First-principles data

water-solvated [Zn(C5H7NO4)(H2O)3] complex, trigonal bipyramidal, singlet, ligand bound by 1 amine N and 1 carboxyl O; ligand, in any protonation state: L-glutamate
functional: ωB97M-V/SMD//B3LYP-D4 with no outer waters
intrinsic atomic orbital (IAO) charge of the Zn atom: 1.56 e
intrinsic atomic orbital charge on the L-glutamate ligand: -1.64 e
mean IAO charge of the aqua ligands: 0.03 e
IAO charge on the most positive H: 0.440 e